Calculated properties

crystal; space group; case; theory; remark; result
tetragonal Pd2 Pt1 Si2; P4/mbm; -; OFR2; -; calculated bandgap 0.00 eV
tetragonal Sn4 Sr1 Y1; I-4m2; -; r2SCAN+SOC; -; formation energy per atom -0.43 eV/atom
rhombohedral Cs4 P2 Zn1; R-3m; -; LDA; -; conduction-band effective mass 0.28 m_0
rhombohedral H2 Hf1 S1; R3m; -; HISS; without LO-TO splitting; highest-frequency Γ mode without LO–TO splitting 1526 cm^-1
tetragonal N1 Sc2 Ti1 Zn1; P4/mmm; -; r2SCAN; -; mean atomic volume 15.7 Å³/atom
monoclinic C1 Si6 Sn1; Pm; -; r2SCAN; -; "lattice parameter a 6.132 Å; b-axis lattice constant 3.687 Å; unit cell dimension c 6.582 Å; volumetric mass density 3.339 g cm⁻³; average nearest-neighbor distance ⟨d_NN⟩ 2.167 Å; lattice angle β of the conventional cell 90.15 deg"
Sc2Se3; C2/m; -; r2SCAN; -; smallest separation between any scandium atom and another atom 2.686 Å
Al4P2AsSb; P3m1; -; LDA; -; conduction-band effective mass 0.35 m_0
cubic C1 Gd3 Sc1; Pm-3m; -; MACE-MPA-0 (machine-learned potential); -; "G_VRH 33.79 GPa; Young's modulus (Voigt–Reuss–Hill average) 84.50 GPa; c11 97.34 GPa; c12 36.00 GPa; c44 36.04 GPa; Poisson's ratio ν_H in the Hill approximation 0.251"
rhombohedral magnesium metasilicate; R32; -; LMBJ; -; conduction-band effective mass 0.44 m_0
tetragonal La1 Li1 Mg1 Pd2; I-4m2; +0.8% uniaxial strain along [100]; vdW-DF-cx; -; "density of electronic states g(E) within roughly 0.2 eV on either side of the Fermi level 0.482 states/eV per atom; energy relative to the unstrained structure 0.217 meV atom⁻¹; uniaxial tensile stress (negative in compression) 0.464 GPa"
orthorhombic Bi2 Hf1 S2 Zr1; Imm2; -; r2SCAN; -; density of electronic states g(E) within roughly 0.2 eV on either side of the Fermi level 0.252 states/eV per atom
rhombohedral Bi2 Ir1 Li1 O6; R3; -3.6% biaxial strain in the (11-20) plane; PET-OMat-S (machine-learned potential); -; "energy relative to the unstrained structure 11.27 meV atom⁻¹; ⟨σ_∥⟩ (tension positive) -3.978 GPa"
cubic Bi1 Rh4 Sb3 Zr4; P-43m; -; LDA; -; mean atomic volume 20.5 Å³/atom
hexagonal silver aluminum sulfide; P63/mmc; -; r2SCAN+D4; -; static k value 9.4
CuAl2-type AgIn2; -; -1.5% biaxial strain in the (110) plane; HSE06; -; lowest optical phonon frequency at Γ (imaginary shown as negative) 50.95 cm^-1
tetragonal Na2 Se4 Ta1 Tl1; I-42m; -; PBEsol; -; bulk modulus K 24 GPa
Ta4Pt3; P6/mmm; -; PBEsol; -; formation energy per atom -0.49 eV/atom
tetragonal Cd1 O2 Zn1; P4/mmm; +3.6% uniaxial strain along [001]; PBEsol+U; -; mean atomic volume 11.4 Å³/atom
rhombohedral Ga1 Ni2 Y1; R-3m; -; PBEsol; -; mean atomic volume 16.1 Å³/atom
orthorhombic Hg1 Se1 Sn1; Cmme; +2% biaxial strain in the (001) plane; rVV10; doubtful; energy relative to the unstrained structure 6.406 meV atom⁻¹
tetragonal Br1 La1 O4 Sb2; P4/mmm; -; CAM-B3LYP; -; calculated min. direct gap 5.177 eV
NaAlP2Se4S2; P1; -; PET-MAD-S 1.6+D3(BJ) (machine-learned potential); -; mean atomic volume 23.0 Å³/atom
tetragonal H2 Hf1 Se1; I4mm; -; r2SCAN; -; conduction-band effective mass 0.44 m_0